## hydroxylated α-Al2O3(0001), with 15.3 bridging OH per nm², I atom (bonded to Al; accepting 2 H bonds from O; one of 3 alike) of intact adsorbed AlI3, coverage 0.73 per nm²
HSE06 ΔSCF on r2SCAN+rVV10 geometries results
remark: not checked against measurements
I 3d5/2 binding energy shift relative to I bonded to Al in gas-phase AlI3: -3.87 eV

## fluorine-terminated anatase TiO2(101) (5.2 terminal F/nm², 5.2 bridging F/nm²), I atom (bonded to Ti of the surface) of reacted SiH2I2 (split into FH2ISi (with F from the slab, with no bond to the surface) and I (on Ti)), adsorption density 0.86 nm⁻²
HSE06 ΔSCF on r2SCAN+rVV10 geometries results
remark: not checked against measurements; other products may be lower
I 3d5/2 binding energy shift relative to I bonded to Si in gas-phase SiH2I2: -0.88 eV